Simulation summary

Task: estimate the r²SCAN+rVV10 result for a surface Co atom (bonded to 7 Si, and to N of the adsorbate; 0.6 Å below the adsorbate-free surface's top heavy atom) beside intact adsorbed Co(CO)3(NO) on uncovered (111) face of CoSi2 with a terminal silicon–cobalt–silicon trilayer (adsorbed at a surface density of 0.91 × 10¹⁴ per cm²) (remark: at best metastable, as a reacted form is lower).
Answer: minimum Co–Si bond length 2.25 Å, d_max(Co–Si) 2.40 Å and substrate–adsorbate bond distance d(Co–N) 1.88 Å